Simulation summary

Q: What does DFT-PBE give for H_{O} in CdO (Fm-3m, No. 225) (1-in-16 replacement)?
A: The lattice constant a is 4.788 Å, the mean distance from the doped site to its 6 nearest neighbours is 2.428 Å and the change in volume per atom is 0.570 %.

Q: What does MACE-MPA-0 (machine-learned potential) give for cubic perovskite BaTiO3?
A: The highest zone-centre vibration of the computed cell is 716.2 cm⁻¹.

Q: What does DFT-PBEsol give for the (100) surface of Sn2SSe (Pmn21) (6.2 Å film)?
A: The ionization potential is 5.16 eV.

Q: What does DFT-PBE give for ordered Hf0.2Ti0.8N (C2/m, No. 12)?
A: The lattice constant a is 10.12 Å, the lattice constant b is 3.058 Å and the lattice constant c is 7.476 Å.